Within DD-PBE0 on HSE06 geometries, P on Si's site next to interstitial H in Si2N2O [Cmc21] (charge +1, spin 1/2, about C1 symmetry, nucleus: N with 3 Si at 1.72 to 1.73 Å, 2.52 Å from the atom with the most spin) (remark: this charge is never the stable one) is found to have an a_iso(¹⁴N) of 6.10 MHz, a dipolar hyperfine coupling T of ¹⁴N (A∥ = A_iso + 2T) of 2.02 MHz, an e²Qq/h (¹⁴N) of -2.23 MHz and a net spin within the atom's Voronoi cell of 0.032 electrons.